## θ-Al2O3(100) surface (space group No. 12), 5.8 Å slab
rev-vdW-DF2 results
electron affinity: 2.90 eV
experiment: Al2O3 (amorphous): electron affinity 3 eV

## ordered In0.5Ga0.5N(11-20) surface (space group No. 156), 6.7 Å slab
PBE+D4 results
electron affinity: 4.55 eV

## ordered Mg0.5Zn0.5O(110) surface (space group No. 123), 8.5 Å slab
HSE06 results
electron affinity: 2.60 eV

## Li3Bi (space group P63/mmc), (0001) surface, 12.8 Å film
r2SCAN+D3(BJ) results
electron affinity: 2.03 eV

## ordered SnS1.5Se0.5 (space group No. 26), two-dimensional (2D) nanosheet, 2-layer stack
HSE06@PBE results
remark: doubtful
electron affinity: 5.39 eV

## CsCuO(100) surface (space group No. 63), 11.8 Å slab
GGA-PBEsol results
electron affinity: 1.43 eV

## LiAlO2(001) surface (space group No. 92), 6.3 Å slab
PBEsol+D3 results
electron affinity: 2.54 eV

## PbCdS2(100) surface (space group No. 31), 5.8 Å slab
GGA-PBEsol results
electron affinity: 4.25 eV

## GaN, (110) film, about 8 Å thick, with Al for the outermost Ga
WC results
electron affinity: 3.61 eV

## 2H-Si0.5Ge0.5(11-20) surface, slab thickness 3.9 Å, H-passivated
r²SCAN results
electron affinity: 2.42 eV

## Sn2STe (space group R-3m), (11-20) surface, 4.3 Å film
optB88-vdW results
electron affinity: 3.70 eV

## PbSbAsO6(11-20) surface (space group No. 149), 5.2 Å slab
vdW-DF results
electron affinity: 3.97 eV

## ZrO2(100) surface (space group No. 137), 9.0 Å slab
PBE0@PBE results
electron affinity: 1.02 eV
experiment: ZrO2 (phase not stated): electron affinity 2.07 eV

## In3Se2S (space group No. 8), two-dimensional (2D) nanosheet, 2-layer stack
PBE+D3(BJ) results
electron affinity: 4.58 eV

## BiSbSeTe2 (space group No. 160), two-dimensional (2D) nanosheet, 3-layer stack
RPBE+D3 results
remark: doubtful
electron affinity: 4.35 eV

## ferroelectric orthorhombic HfO2(100) surface, 7.8 Å slab
GGA-PBE results
electron affinity: 3.21 eV
experiment: HfO2 (phase not stated): electron affinity 2.5 eV

## thortveitite-type Cd2As2O7(110) surface, 5.6 Å slab
PBE0@PBE results
electron affinity: 4.77 eV

## ScYO3(100) surface (space group No. 12), 11.6 Å slab
GGA-PBEsol results
electron affinity: 2.28 eV

## chalcopyrite AgInSe2 (space group I-42d), (110) surface, 10.9 Å film
LDA results
electron affinity: 4.79 eV

## W2MoS4Se2 (space group No. 8), two-dimensional (2D) nanosheet, thickness 1 layer
PBE+D3(BJ) results
electron affinity: 3.78 eV

## zincblende SnC(110) surface, slab thickness 8.9 Å, H-passivated
GGA-PBEsol results
electron affinity: 2.77 eV

## In6TeSSe4 (space group No. 8), two-dimensional (2D) nanosheet, thickness 1 layer
PBE+D3(BJ) results
remark: doubtful
electron affinity: 4.11 eV

## SnSiO4 (space group Cmmm), (010) surface, 9.8 Å film
GGA-PBE results
electron affinity: 5.79 eV

## chlorargyrite (AgCl), (001) face, 14.0 Å slab
PBE+D3 results
electron affinity: 4.51 eV
experiment: AgCl (Fm-3m): electron affinity 3 eV